{"formula": "BiInWSe₅", "sg": "P2₁/c, No. 14", "xc": "r²SCAN+rVV10", "net magnetic moment [μB per atom]": 0.0}